First-principles data

| crystal | space group | functional | remark | energy of mixing from CdSe and CdO in the F-43m structure [meV/atom] |
|---|---|---|---|---|
| Cd₂SeO | #115 | LAK | doubtful: the cell and its end members may not have kept one structure | 104.9 |